First-principles data

| Crystal | Symmetry | System | Method | Remark | Result |
|---|---|---|---|---|---|
| ordered Zr$_{1.5}$Ti$_{0.5}$HfGe$_{2}$ | Amm2 | - | rev-vdW-DF2 | - | density of states within about 0.2 eV of the Fermi level 0.804 states/eV per atom |
| ZrIrNiSn | R3m | +2.4% uniaxial strain along [11-20], other dimensions held | PET-MAD-S 1.6 (machine-learned potential) | - | energy relative to the unstrained cell 5.538 meV/atom; uniaxial stress, positive in tension 4.522 GPa |
| LiAlO2 | P63/mmc | - | MS-PBEl | - | mean electron mass 0.47 m_e |
| Hf$_{4}$BC$_{3}$ | Pm-3m | uniaxial strain ∥ [111]: +0.8% | GGA-PBEsol | - | volume 12.6 Å³/atom |
| Mg2Zn3S2Te3 | R3m | -3% uniaxial strain along [1-100], other dimensions held | HSE | - | calculated band gap 1.55 eV |
| Ti$_{2}$W$_{2}$Co$_{2}$NiPt | Cmmm | - | r²SCAN | - | longest distance from Pt to its first shell of neighbours 2.801 Å |
| Ni$_{3}$Fe | Pmmn | -2% biaxial strain parallel to (001) | PBEsol+DMFT | - | largest lasting moment of a d shell in the paramagnet 2.354 μB; largest instantaneous moment of a d shell 2.646 μB |
| SnCdZnSe$_{3}$ | Imm2 | - | HLE17 | - | mean electron mass 0.42 m_e |
| LuNi$_{4}$Ga$_{2}$Al | R-3m | -1% biaxial strain parallel to (10-10) | GGA-PBEsol | - | density of states within about 0.2 eV of the Fermi level 0.502 states/eV per atom; energy relative to the unstrained cell 1.551 meV/atom; mean in-plane stress, positive in tension -1.830 GPa |
| YI$_{3}$ (yttrium iodide) | - | two-dimensional structure, constrained to the NpI$_{3}$ lattice | EV93 | - | ionization energy 5.48 eV |
| UPdSb$_{2}$ | P4/nmm | - | HSE | not the ground state; doubtful | energy of formation -0.88 eV/atom |
| ordered Ga$_{0.5}$Al$_{0.5}$Se | P-6m2 | - | SCAN+rVV10 | - | mean electron mass 0.56 m_e |
| Ba2ZnAl | Imm2 | -0.75% biaxial strain in the (100) plane | N12 | - | volume 30.6 Å³/atom |
| HfZrPtTe$_{6}$ | P3m1 | - | rev-vdW-DF2 | - | density of states within about 0.2 eV of the Fermi level 0.307 states/eV per atom |
| ReB2 | P63/mmc | - | r²SCAN | - | volume 8.9 Å³/atom |
| HgO | P3221 | +1.5% biaxial strain in the (10-10) plane | r2SCAN+D4 | - | mean electron mass 1.60 m_e |